{"formula": "KLi4NbO5", "sg": "P-1", "case": "Ti on Nb's site", "xc": "HSE06", "(0/1−) thermodynamic transition level above the valence band edge [eV]": 1.29, "(0/1−) thermodynamic transition level below the conduction band edge [eV]": 4.31}
{"formula": "Y(SeO3)F", "sg": "P21/m", "case": "interstitial F", "xc": "HSE06", "(1+/1−) thermodynamic transition level above the valence band edge [eV]": 1.16, "(1+/1−) thermodynamic transition level below the conduction band edge [eV]": 4.34}